| compound | symmetry | system | method | remark | result |
|---|---|---|---|---|---|
| tungsten (W) | Im-3m, No. 229 | vacancy-mediated jump of one Ag solute atom into an adjacent vacant W site, jump distance 2.74 Å, fractional displacement (0.5, 0.5, 0.5) | RPBE | not checked against measurements | migration energy E_m 0.58 eV |
| clean monoclinic HfO₂(-111) slab | - | surface O atom (bonded to 3 Hf; 2.5 Å below the surface's top heavy atom; one of 3 alike) | PBEsol ΔSCF on r2SCAN+rVV10 geometries | its lab check passed, but had no case like this | O 1s photoelectron peak position on a vacuum-referenced binding-energy scale calibrated with one experimental line 535.46 eV; XPS chemical shift of O 1s from the substrate component -0.20 eV |
| atomic S adsorbed on Ru(0001), with a quarter layer of O in hcp hollows (2×2) | - | θ = 0.99 nm⁻² | vdW-DF2 | not checked against measurements | energy of adsorption, negative when adsorption is favorable -4.36 eV |
| gaseous SiF(NH2)3⁺ | - | doublet, cation of: triaminofluorosilane | ωB97X-D3(BJ) | - | ZPE 2.248 eV |
| low-density non-crystalline InGaZnO₄ (mass density 5.24 g/cm³) | - | O atom (bonded to 2 In and 2 Zn at 2.05 to 2.26 Å), quenched sample no. 2, free of defects | r2SCAN with semicore states | such values missed their lab check; a learned potential made the glass | C_Q (e²qQ/h) of ¹⁷O -3.51 MHz |
| SiF₃N(CH₃)₂(ads) on NbSi₂(10-12) with Si termination | - | - | RPBE//rev-vdW-DF2 | the same calculation in rev-vdW-DF2 missed its lab check | E_ad (negative = bound) 0.30 eV; formation energy against CH₄(g), NH₃(g), SiH₄(g), HF(g) and H₂(g) -1.34 eV |
| amorphous Si₃N₄ with 4.3×10¹⁴ cm⁻² NH₂ and 4.3×10¹⁴ cm⁻² NH | - | reaction N-H* + Ru(EtCp)2 → N-Ru(EtCp)* + EtCpH (Ru(EtCp)2 = bis(ethylcyclopentadienyl)ruthenium) at a full inhibitor layer of butanoic acid (bound by nPrCOOH + NH2* → C4H7O2* + NH3; 4.3 per nm²), cell footprint 1.16 nm², gas pressure set to 10 Pa | transition-state theory on optB88-vdW//r2SCAN+rVV10 | not checked against measurements; from a constrained structure, not a true saddle; its edge-sharing tetrahedra may be unusually reactive; one patch of a glass that a learned potential made; the slab has a lower form; with estimated vibrations | Arrhenius activation energy of the reaction from the adsorbed state at 250 °C 6.15 eV; log10 of the surface reaction rate constant relative to the adsorbed state, k in s⁻¹, T = 250 °C -46.3; log10 of the fraction of impinging molecules that react at 250 °C -55.3 |
| aqueous half-reaction [SnCl4(OH)2]²⁻ + 2 H⁺ + 2 e⁻ ⇌ [SnCl4]²⁻ + 2 H2O | - | - | PBE0-D3(BJ)/SMD//B3LYP-D4 with 12 explicit outer waters | the method's mean absolute error on like measurements is 0.19 V; a species may have a lower form | standard-state reduction potential referenced to SHE 0.39 V |
| B interstitial in a-Ti₃₇Al₂₇C₃₆ | - | relaxed from the largest voids, site-averaged | r²SCAN | a learned potential made the glass | magnetic moment of B at the easiest hop's saddle 0.0 Bohr magnetons; first-neighbor distance of B at the saddle of the hop with the lowest activation energy 1.82 Å |
| CHOH adsorbed on Si-terminated hexagonal MoSi2(10-11) | - | - | RPBE//rev-vdW-DF2 | the same calculation in rev-vdW-DF2 missed its lab check | formation energy relative to CH₄(g), H₂O(g) and H₂(g) 1.85 eV |
| gaseous Ti(SH)⁺ | - | triplet, cation of: (sulfanyl)titanium | PBE0-D3(BJ)//ωB97X-D3(BJ) | the singlet is spin-contaminated, so the true gap is probably about twice this | singlet–triplet electronic energy gap (E_S − E_T) 0.46 eV |
| single Na adatom on the Co(0001) surface | - | - | transition-state theory on r2SCAN+rVV10 | this method missed its lab check on barriers; the prefactor is assumed, and may be tenfold off; only a scale, as the barrier is under 3 kT | jump rate per path along the easiest diffusion direction at 25 °C 4.7e+12 s⁻¹; jump rate per path along the easiest diffusion direction at 100 °C 6.3e+12 s⁻¹; jump rate per path along the easiest diffusion direction at 250 °C 9.3e+12 s⁻¹; jump rate per path along the easiest diffusion direction at 400 °C 1.2e+13 s⁻¹ |
| anosovite-type tantalum(V) nitride | - | titanium at the tantalum position (TiTa), 4c site, 6 nitrogen neighbours, average distance 2.08 Å, chemical potentials fixed at the pure-element values | rev-vdW-DF2 with HSE06 band edges | not checked against measurements | E_form (E_F at midgap) 0.18 eV; favored charge state for the Fermi level at the gap center -1 e |
| bare bixbyite In2O3(111) | - | top In atom (originally bonded to 5 O) carrying 2 CF3COO (the surface has 2 H on its O atoms), 1.78 nm² cell | r2SCAN+rVV10 | a state may be metastable | QTAIM charge of the In atom 2.01 e; total ligand charge by Bader partitioning -1.53 e; displacement of the In atom away from the surface 0.64 Å; shortest In–surface bond length 2.09 Å; number of surface bonds retained by the In atom 4 |
| bare Au(111) | - | ordered monolayer of the thiol C12H10S (R-SH → RS* + ½ H2, R = biphenyl-4-yl) | BEEF-vdW on rev-vdW-DF2 geometries | not checked against measurements; without the metal adatoms that real thiolates bind; without the herringbone reconstruction; a small difference, which magnifies errors | reaction energy ΔE_r per molecule inserted into the monolayer (from 3.43 to 3.92 molecules/nm², negative if downhill) 0.4 eV; reaction energy ΔE_r per molecule inserted into the monolayer (from 3.92 to 4.58 molecules/nm², negative if downhill) 0.6 eV |
| surface reaction SiH₃CH₂CHCH₂_ads → CH₂CHCH₂_ads + SiH₃_ads at the Ni/Si-terminated (111) surface of NiSi | - | - | rev-vdW-DF2 | a much lower path may exist | C–Si distance in the transition state, breaking bond 2.21 Å; ν_imag of the transition state (magnitude, slab frozen) 295 cm^-1; q_Bader(ads) at the TS -0.26 e; ZPE correction to E_a,fwd -0.06 eV |
| single O-for-Al substitution 4.9 Å under the mixed Al–Sc termination of Al₃Sc(111) | - | off-site relaxation of O | r2SCAN+rVV10 on rescaled rev-vdW-DF2 geometries | the same calculation in rev-vdW-DF2 missed its lab check on pure metals | substitution energy of O for Al (O referenced to gas-phase H₂O minus H₂, Al to solid Al) 0.42 eV |
| *NH₃ + *I → *NH₂ + *HI on the mixed N/Ti-terminated TiN(100) surface | - | - | harmonic transition-state theory on optB88-vdW//rev-vdW-DF2 | the same calculation in rev-vdW-DF2 missed its lab check on barriers; a lower minimum lies just before the saddle | common logarithm of the rate constant of the forward reaction in s⁻¹ per site, at 200 °C and unit coverages -6.2; common logarithm of the rate constant of the forward reaction in s⁻¹ per site, at 300 °C and unit coverages -2.8; common logarithm of the rate constant of the forward reaction in s⁻¹ per site, at 400 °C and unit coverages -0.4 |
| rock-salt MgO | - | (001) film at -2% biaxial strain, space group I4/mmm | GGA-PBEsol | not checked against measurements | elastic strain energy relative to the stress-free state 16.9 meV per formula unit; mean in-plane stress (positive for tension) -7.6 GPa |
| substrate-free ZrO₂ film with a thickness of 5 cation layers, cut parallel to the (111) plane of the polar Pca21 crystal | - | polar axis ∥ c, double-sided HF adsorption at 1 per 46 Å² per face | r2SCAN+rVV10 | not checked against measurements; it may have no barrier to the lower form; only metastable | effective CN in cation plane 1, counted from the surface toward which the polarization points 5.8; effective CN in cation plane 2, counted from the surface toward which the polarization points 6.6; effective CN in cation plane 3, counted from the surface toward which the polarization points 6.5; effective CN in cation plane 4, counted from the surface toward which the polarization points 6.4; effective CN in cation plane 5, counted from the surface toward which the polarization points 5.9 |
| reaction Ru(Cp)* → Ru* + (Cp)* on Al-terminated RuAl(100) | - | - | optB88-vdW//rev-vdW-DF2 | the same calculation in rev-vdW-DF2 missed its lab check; no saddle, and the path may rise further; the top lies below the separated reactants or products | maximum energy along the proposed reaction path, relative to the adsorbed reactant 1.29 eV |
| wurtzite AlN co-doped with Zn (4.17% of cation sites) and V (2.08% of cation sites) | - | no applied stress, one SQS realization with cell contents Al₄₅Zn₂VN₄₈ | r²SCAN | the same calculation in r2SCAN+rVV10 missed its lab check | high-frequency relative permittivity ε_∞ perpendicular to c 4.43; ε_zz^∞ (z ∥ c) 4.69 |
| diamond cubic silicon | - | indium–vacancy defect pair (InSi–VSi), charge 0, spin 1/2, about C2h symmetry, nucleus: Si with 3 Si at 2.34 to 2.39 Å and 1 In at 2.86 Å, 3.81 Å from the atom with the most spin, mean of 4 alike | PBEsol on HSE06 geometries | sensitive to the k-mesh; rough, as it's sensitive to the k-mesh; the isotropic part lacks core polarization | isotropic HFCC of ²⁹Si -39.4 MHz; anisotropic ²⁹Si hyperfine constant b (A∥ = a + 2b) -5.03 MHz |
| intermetallic ZrTi₂Ga₄ | I4/mmm, No. 139 | structure optimized with r2SCAN | r²SCAN | - | ρ₀λ product along a (constant mean free path approximation) 18.3 ×10⁻¹⁶ Ω m²; product of bulk resistivity and electron mean free path for current along c, with constant mean free path 8.76 ×10⁻¹⁶ Ω m²; product of bulk resistivity and electron mean free path ρ_0λ (constant λ, conductivity averaged over directions) 13.4 ×10⁻¹⁶ Ω m² |